Computed values

VSn₂Se₆, isolated sheet, ε_biax = +1.5% in plane; DFT (LDA); mean density of states in a window of roughly ±0.2 eV centred on E_F: 0.513 states/eV per atom; spin polarisation near the Fermi level: 53.45 %; maximum spin magnetic moment on a single atom: 0.869 μB
NbTaS₅ (space group I4mm, #107); revPBE; mean density of states in a window of roughly ±0.2 eV centred on E_F: 0.455 states/eV per atom
CSi₃ (space group P3m1, #156); DFT-PBEsol; mean density of states in a window of roughly ±0.2 eV centred on E_F: 0.245 states/eV per atom; mean carrier speed at the Fermi energy: 5.528 10⁵ m/s
In₂Ti₄CN (space group P-3m1, #164), +1.5% [11-20] uniaxial strain; DFT-PBEsol; mean density of states in a window of roughly ±0.2 eV centred on E_F: 0.392 states/eV per atom; E_strain: 2.383 meV per atom; longitudinal stress in uniaxial tension (+) or compression (−): 3.684 GPa
Ga₂Sr (space group P6/mmm, #191), -3% [1-100] uniaxial strain; DFT-r2SCAN; mean density of states in a window of roughly ±0.2 eV centred on E_F: 0.374 states/eV per atom; mean carrier speed at the Fermi energy: 6.220 10⁵ m/s; longitudinal stress in uniaxial tension (+) or compression (−): -4.096 GPa
NbW₂TiC₄ (space group Pmm2, #25); SCAN; mean density of states in a window of roughly ±0.2 eV centred on E_F: 0.522 states/eV per atom
Bi₂In₂Ni₃ (space group C2/m, #12), (010) in-plane biaxial strain of -1.2%; DFT-PBE; mean density of states in a window of roughly ±0.2 eV centred on E_F: 0.503 states/eV per atom
Ti₂Si₂MoC₅ (space group R3m, #160), (10-10) in-plane biaxial strain of -0.5%; DFT-PBE; mean density of states in a window of roughly ±0.2 eV centred on E_F: 0.351 states/eV per atom; E_strain: 0.714 meV per atom; direction-averaged in-plane stress σ_ip (positive for tension): -1.807 GPa